DFT results

Calculations on the dissociation of adsorbed SiH₂ into adsorbed SiH and H on Ru(10-15) with harmonic transition-state theory on optB88-vdW//rev-vdW-DF2 (remark: the same calculation in rev-vdW-DF2 missed its lab check on barriers) yield a log10 of the forward rate constant in s⁻¹ (200 °C) of 12.8, a log10 of the forward rate constant in s⁻¹ (300 °C) of 12.9, a log10 of the forward rate constant in s⁻¹ (400 °C) of 12.9 and a log10 of the backward rate constant in s⁻¹ (300 °C, per site at unit coverages) of 4.9. With harmonic transition-state theory on optB88-vdW//rev-vdW-DF2, we obtain for splitting of an adsorbed SiC species into atomic C and atomic Si, both adsorbed on Mo(321) (remark: the same calculation in rev-vdW-DF2 missed its lab check on barriers) a log10 of the forward rate constant in s⁻¹ (200 °C) of 6.7, a log10 of the forward rate constant in s⁻¹ (300 °C) of 7.8, a log10 of the forward rate constant in s⁻¹ (400 °C) of 8.5 and a log10 of the backward rate constant in s⁻¹ (300 °C, per site at unit coverages) of 7.6.